Simulation summary

Calculations on a (110) surface slab of W2IrRh (t ≈ 8 Å, outermost Rh atoms replaced with Co) with HSEsol yield a mean density of states in a window of roughly ±0.2 eV centred on EF of 0.504 states/eV per atom and a spin polarization near the Fermi level of -2.16 %.